With r2SCAN, we obtain for copper substituted for nickel at the (110) twin boundary in MnP-structured NiSi (substituting on the most open Ni site, one solute atom per 0.68 nm²) (remark: not checked against measurements) a segregation energy from a substitutional site in bulk NiSi (negative if bound) of -0.27 eV.